Simulation summary

Compound; Space group; System; Method; Remark; Result
Ag1 La5 S8; I-4; (100) in-plane biaxial strain of +1.6%; MACE-MPA-0 (machine-learned potential); -; "strain energy 3.571 meV per atom; mean biaxial stress (tension positive) 1.342 GPa"
Ga6 Ir1 Se1 Te1; P-62c; -; r2SCAN; -; cell volume per atom 20 A^3/atom
L12 PtCo3; -; lattice fixed to that of PtCu3; PET-OMat-S (machine-learned potential); without LO-TO splitting; highest Γ-point phonon frequency 185 1/cm
Ag2 Ca2 Ga1 Sn3; Cm; under an applied pressure of 0.5 GPa; SOGGA; -; electronic DOS in a window of about ±0.2 eV centered on the Fermi energy 0.376 states/eV per atom
Ir1 Ti3; P4/mmm; -; GAM; -; minimum optical phonon frequency ω_min at the Γ point (imaginary modes negative) 147.2 1/cm
AgNi2InSb; P3m1; -; mBEEF; -; formation enthalpy -0.2 eV atom⁻¹
Cd1 F6 Zr1; P-31c; (0001) in-plane biaxial strain of -0.5%; CAM-B3LYP; -; theoretical minimum direct band gap 11.36 eV
C1 Si3; P3m1; -; MN12-SX; -; theoretical E_gap 0.0 eV
C1 Ge1 Si8; R3m; -; LDA; -; electronic DOS in a window of about ±0.2 eV centered on the Fermi energy 0.079 states/eV per atom
Bi1 V1 Zn1; I4/mmm; -; PBEsol+DMFT; -; "maximum dynamically screened moment of a d shell in the paramagnetic state 0.669 Bohr magnetons; largest unscreened (instantaneous) d-shell local moment 2.054 Bohr magnetons; m*/m_band 1.589"
TiWRu3Co2Ni; I212121; -; PBEsol; -; electronic DOS in a window of about ±0.4 eV centered on the Fermi energy 0.987 states/eV per atom
Co1 Mn1 Pd2; I4/mmm; -; PBEsol+DMFT; -; "maximum dynamically screened moment of a d shell in the paramagnetic state 3.890 Bohr magnetons; largest unscreened (instantaneous) d-shell local moment 3.991 Bohr magnetons"
MoReS4; -; sheet; r2SCAN; -; "a-axis lattice constant 3.162 Å; lattice constant b 5.568 Å; mean NN distance 2.386 Å; z_max − z_min of the atomic positions 3.205 Å; smallest first-neighbour distance of sulfur 2.370 Å; first-shell S bond distance (max.) 2.457 Å"
Ge1 Si7; R-3m; (0001) in-plane biaxial strain of +2.4%; PBEsol; -; "electronic DOS in a window of about ±0.2 eV centered on the Fermi energy 0.458 states/eV per atom; strain energy 12.08 meV per atom; mean biaxial stress (tension positive) 3.535 GPa"
hexagonal Gd2O3; -; (11-20) in-plane biaxial strain of +0.8%; HSE06; -; magnetic moment per atom 2.8 μ_B/atom
chalcopyrite CuBSe2; -; (001) in-plane biaxial strain of -4.5%; vdW-DF-cx; -; theoretical minimum direct band gap 1.871 eV
S1 Se7 Sn2 V2; P3m1; -; r2SCAN+D3(BJ); -; "ρ 5.731 g/cm3; mean NN distance 2.614 Å; a-axis lattice constant 3.590 Å; lattice parameter c 23.98 Å; average distance from the Sn site to its 6 nearest neighbors 2.704 Å"
H8 Pb8 Se1 Te3; C2/m; -; PBEsol; -; "ρ 9.120 g/cm3; mean NN distance 2.533 Å; a-axis lattice constant 11.41 Å; lattice constant b 11.36 Å; lattice parameter c 6.616 Å; cell angle beta (conventional cell) 115.4 degrees"
In1 N1 Sc1 Ti2; P4/mmm; -; PET-OMat-S (machine-learned potential); -; formation enthalpy -1.0 eV atom⁻¹
Nb1 O5 V1; P4/nmm; +0.75% axial strain in the [100] direction; PET-OMAD-S+D3(BJ) (machine-learned potential); -; "strain energy 0.278 meV per atom; σ_uniaxial (tensile > 0) 0.933 GPa"
Al3 As1 N2; I-4m2; +1.5% biaxial strain parallel to (001), zero out-of-plane strain; PBEsol; -; minimum optical phonon frequency ω_min at the Γ point (imaginary modes negative) 134.2 1/cm
C26H10N4; P-1; -; HSE06+D3(BJ); doubtful: differences from other cells or methods may come from unequal k-meshes, smearings or other settings; theoretical E_gap 1.0 eV
C7H7ClO4; P-1; (010) in-plane biaxial strain of +1.5%; PET-OMat-S+D3(BJ) (machine-learned potential); -; "strain energy 0.314 meV per atom; mean biaxial stress (tension positive) 0.298 GPa"
Ba2 Cd2 Cu2 Te5; C2/m; -; r2SCAN; -; B0 33 GPa
Cu5 Rh1; P4/mmm; -; TM; doubtful: it includes the strain energy of another functional's geometry; E − E(C2/m) 20.18 meV per atom
Ge2 Ru1 V5; P-4m2; -0.8% axial strain in the [100] direction; r2SCAN+SOC; -; "electronic DOS in a window of about ±0.2 eV centered on the Fermi energy 0.516 states/eV per atom; strain energy 0.877 meV per atom; σ_uniaxial (tensile > 0) -2.722 GPa"
Ag2 Al1 Te4 Zn1; Ama2; -; HSE03; doubtful: it includes the strain energy of another functional's geometry; energy relative to the I-4 ordering 11.17 meV per atom
Hf1 Rh5 Y4; P4/mmm; +1.5% axial strain in the [001] direction; r2SCAN; -; mean transverse strain ε_trans -0.405 %
Hf3TaSiGe; Ama2; -; PBEsol; -; formation enthalpy -0.7 eV atom⁻¹
Ag1 Br6 Cu1 Ir1; R3; -; r2SCAN+D3(BJ); -; "a-axis lattice constant 6.617 Å; lattice parameter c 17.87 Å; ρ 6.199 g/cm3; mean NN distance 2.538 Å; smallest first-neighbour distance of copper 2.613 Å; first-shell Cu bond distance (max.) 2.628 Å"
beta-Cr2N; P-31m; +2% axial strain in the [1-100] direction; r2SCAN; -; mean transverse strain ε_trans -0.616 %
Al2 Co8 Ti1 W1; P3m1; -; r2SCAN; doubtful; cell volume per atom 12 A^3/atom